Calculated properties

the aqueous cleavage of the Ti-N bond of Ti(OOH)(OH)2-NHTi(OH)3 (a cluster model of titanium nitride in peroxide) by HF with H3O⁺ (3 further explicit waters, etchant at 1 mol/L, its parts already together, a path on which the metal first binds the new group) was studied in ωB97M-V/C-PCM//B3LYP-D4 (remark: this method missed its lab check; the metal has fewer neighbors than in many solids, so may react far more easily than its film; the metal may hold too few waters; ωB97M-V's barriers on metals are below measured ones; forms with a further bridge, which can be much lower, were left out), where its Gibbs free energy barrier at 25 °C (largest rise from the reactants or any preceding minimum) equals 32.7 kJ/mol and its log10 k (Eyring, per bond, k in s⁻¹, 25 °C, 1 M preassociated etchant) equals 7.1.
Within ωB97M-V/SMD//B3LYP-D4, the cleavage of the Si–O bond by H<sub>3</sub>PO<sub>4</sub> in water for the Si(OH)<sub>3</sub>-OSi(OH)<sub>3</sub> cluster model of SiO<sub>2</sub> (1 additional explicit water molecule(s), 1 M etchant, competing associative route other than the lowest path found) (remark: this method missed its lab check) is found to have a Gibbs free energy barrier at 25 °C (largest rise from the reactants or any preceding minimum) of 77.9 kJ/mol.